{"compound": "In7Ga8Al16MoO48", "space_group": "C2", "method": "DFT-r2SCAN", "K_0 [GPa]": 126}
{"compound": "orthorhombic gadolinium indate", "space_group": "Pnma", "method": "DFT-r2SCAN", "remark": "the magnetic order is undecided", "highest magnetic moment on any atom [Bohr magnetons]": 6.85, "μ_0M [T]": 0.00, "energy of the lowest non-ferromagnetic order relative to the ferromagnetic state [meV per magnetic atom]": -1}